DFT results

Task: estimate the HSEsol+SOC result for Ca₄TaSbN₆ in #5 (remark: doubtful).
Answer: effective mass of electrons 0.51 m0

Q: What does DFT (r2SCAN) give for HfTi₂ZrN₄ in #156 (on the lattice of HfTi2MoN4)?
A: The electronic DOS in a window of about ±0.2 eV centered on the Fermi energy is 0.339 states/eV per atom.

Q: What does DFT (PBEsol) give for PbCdSSe in P3m1?
A: The heat of formation is -0.5 eV per atom.

Q: What does CHGNet 0.3.0 (machine-learned potential) give for Pt₂Te in #194 (+1.5% uniaxial strain along [1-100])?
A: The lowest optical phonon frequency at Γ (imaginary shown as negative) is 59.52 1/cm.

Q: What does optPBE-vdW give for ordered AlP₀.₅As₀.₅ in #115 (-1.2% uniaxial strain along [001])?
A: The strain-induced change in total energy is 0.802 meV/atom and the tension-positive uniaxial stress is -0.930 GPa.

Task: estimate the r2SCAN+D3(BJ) result for Rb₂YScS₄ in #164.
Answer: lowest optical phonon frequency at Γ (imaginary shown as negative) 55.16 1/cm, average high-frequency dielectric constant 4.808, static refractive index n(0) averaged over directions 2.193 and refractive index difference ne − no -0.251

Q: What does r2SCAN+D3(BJ) give for Bi₄S₄I₃Cl in #8 (remark: without LO-TO splitting)?
A: The highest-frequency Γ mode without LO–TO splitting is 253 1/cm.

Task: estimate the BEEF-vdW result for W₄Rh in #139.
Answer: atomic volume 16 Å3/atom